1. Sc17WMo3O36 (space group P1): DFT-HSE06 calculated bandgap 1.96 eV
2. Li2SrSnSe4 (space group I-42m): DFT-HSE06 calculated bandgap 2.62 eV
3. tantalum pentoxide (space group Pmmn, #59): DFT-HSE06 calculated bandgap 3.91 eV; vs experimental value: Ta2O5 (phase not stated): band gap 4.0 eV (n-type)
4. Mg2VN3 (space group Cmc21): evGW0 calculated bandgap 3.67 eV
5. calcium metaborate-I: DD-r2SCANH calculated bandgap 9.25 eV
6. alpha-silver(II) sulfate (space group C2/c, #15): DFT-HSE06 calculated bandgap 1.86 eV
7. Sr2ScSbO6 (space group P21/c, #14): an optimally tuned hybrid with spin-orbit coupling calculated bandgap 6.59 eV
8. La3BiO2 (space group I4/mmm): DFT-r2SCAN calculated bandgap 0.00 eV
9. Be15FeO16 (space group Cm): DFT-r2SCAN calculated bandgap 0.98 eV
10. Mg2HgS3 (magnesium mercury sulfide) (space group Fdd2, #43): DFT-HSE06 calculated bandgap 2.78 eV
11. BiCu16Al15Se16S16 (space group C2, #5): r2SCANh calculated bandgap 2.20 eV
12. SrCu2GeSe4 (space group Ama2, #40): DFT-HSE06 calculated bandgap 1.81 eV